Ca$_{2}$RuZn$_{3}$ [R$\bar{3}$m, #166], Na incorporated on the Ca sublattice, 1 in 8 by PET-OMAD-S (machine-learned potential) => substitution energy 0.78 eV
NiHfP$_{2}$ [P4/nmm, #129], neutral C interstitial, 32-atom cell, from the pure elements by r²SCAN+SOC => defect formation enthalpy ΔH$_{f}$ 3.49 eV
PtNiAl$_{2}$(110) slab [Fm$\bar{3}$m, #225], 8.4 Å film by r²SCAN (remark: doubtful) => N(E) within ~0.2 eV of E$_{F}$ 0.439 states/eV per atom
Zr$_{4}$FeCu$_{3}$(110) slab [P4/mmm, #123], 11.3 Å film by HSE03 => calculated band gap 0.00 eV